Simulation summary

a-InGaZnO4 obtained at a quenching rate of 3 K ps⁻¹, O atom (bonded to 3 In and 1 Zn at 1.95 to 2.32 Å), quenched structure 2, no defects | r²SCAN (remark: such values missed their lab check; a learned potential made the glass) | C_Q(¹⁷O): 1.31 MHz | EFG asymmetry parameter η: 0.55